Formula  Symmetry  Case  Theory  EA [eV]
SnI2  C2/m  sheet, 1 layer  LDA  4.14
SbSeCl  R-3m  sheet, 2 layers  HSE12+SOC  4.36
InAl2AsSb2  Imm2  (010) surface, 6.5 Å film  r²SCAN+rVV10  4.93
(010)-oriented Ca₂MgWN₄ surface  Pmn2₁  film 12.8 angstroms in thickness  HISS  1.09